## RbAcSiS4 (P21/m)
r2SCAN+rVV10 results
electron DOS mass mde: 1.7 m_0
effective DOS Nc (T = 300 K): 5.5e+19 cm⁻³
energy difference between the first and second conduction bands: 0.54 eV
hole effective mass: 0.95 m_0
density of states effective mass of holes: 5.1 m_0
valence band effective density of states Nv at 300 K: 2.9e+20 cm⁻³